DFT results

MgAl2O4 [Cmcm], P substituting for Mg, 1 in 10 | PBEsol | ΔE_sub: 6.39 eV
Mn2AlSi [P4/mmm, tetragonal], Sb atom occupying a Si lattice site (Sb(Si)), 1 out of 8 | PBEsol | ΔE_sub: 2.50 eV